First-principles data

monoclinic SnPb5O8 [P2/m] (light: 450, lifetime: 1, gap: G0W0, bands: semilocal) was studied in a photovoltaic cell's simulation (drift-diffusion, with G0W0's gap and AMSET on r2SCAN's bands), where its laser power converter efficiency at a wavelength of 450 nm equals 0.00 %.